1. Cr [Pm3̄n], (001) slab, 6.2 Å film: LDA (remark: doubtful: it includes the strain energy of another functional's geometry) specific surface energy 3.86 J/m²; vs lab value: Cr (bcc, Im-3m): mean surface energy = 2.2 J/m²
2. Au₂CaMg [R3̄m], (112̄0) slab, 4.7 Å film: mBEEF (remark: doubtful: it includes the strain energy of another functional's geometry) specific surface energy 0.80 J/m²
3. Ge₅S₂Se₂Te [Cm], (010) slab, 7.8 Å film: r2SCAN (remark: doubtful: it includes the strain energy of another functional's geometry) specific surface energy 0.14 J/m²
4. FeNi₂Pt [I4̄m2]: HSE06 (remark: doubtful: it includes the strain energy of another functional's geometry) E_f -0.37 eV atom⁻¹
5. Sc2Co2Si [Immm], (100) surface, 7.5 Å film: HSE06 calculated bandgap energy 0.00 eV
6. Bi3InTe6 [Cmc21], (010) surface, 7.6 Å film: r2SCAN ionization energy 5.30 eV
7. SeTe₂ [R3m]: vdW-DF-C09 (remark: doubtful) direction-averaged hole mass mh (harmonic mean) 0.350 m_e
8. Ge₅Si₂ [R3m], neutral point defect V_Ge (site 3 of 10), 42-atom cell, Si-rich: r2SCAN (remark: doubtful: a label or description may not fit the structure that was computed) formation enthalpy 2.79 eV
9. Al₄AuBa₂In₃ [P4̄m2], neutral point defect Nᵢ, 30-atom cell: HISS near-Fermi-level density of states (DOS, window half-width ≈ 0.4 eV) 0.280 states/eV per atom
10. Ag₃BaIn [I4mm]: PET-OMat-S (machine-learned potential) E_f -0.24 eV atom⁻¹
11. Ca6YSe8 [I4/mmm], Cd substituting for Ca, 1 in 12: r2SCAN energy of substitution 3.53 eV
12. OSc₂Zr [Cmmm], (100) slab, 7.2 Å film: r2SCAN vacuum work function 3.64 eV
13. Mg2VO3 [Immm], N substituting for O (site 2 of 2), 1 in 18: r2SCAN (remark: doubtful) net μ_spin per cell 0.002 μB, largest atomic spin magnetic moment 2.282 μB
14. C₃FeLa₃ [Cmcm], (001) slab, 13.6 Å film: PBEsol vacuum work function 2.77 eV
15. AsBSi₂ [I4̄2d], (110) slab, 3.6 Å film: r2SCAN ionization energy 4.93 eV
16. TiCrP8 [C2]: MACE-MPA-0 (machine-learned potential) polycrystalline shear modulus in the Voigt-Reuss-Hill approximation 50.34 GPa, VRH Young's modulus 128.1 GPa, highest phonon frequency at q = 0 for the cell used in the calculation 432.8 cm-1, excess enthalpy over a mechanical mixture of C2/c CrP₄ and C2/c TiP₄ 26.05 meV atom⁻¹, Voigt-Reuss-Hill Poisson ratio ν_VRH 0.272, isotropic aggregate VP 6.621 km s⁻¹